According to r2SCAN meta-GGA, MgBi$_4$O$_8$ in P-1 ((001) biaxial strain, ε = +1%) has a total energy per atom referenced to zero strain of 1.566 meV/atom and an average in-plane stress (tensile positive) of 1.629 GPa.
According to PET-OMat-S (machine-learned potential), α-ZnP$_2$ in P4$_3$2$_1$2 ((001) biaxial strain, ε = +3%) has a total energy per atom referenced to zero strain of 14.18 meV/atom and an average in-plane stress (tensile positive) of 3.567 GPa.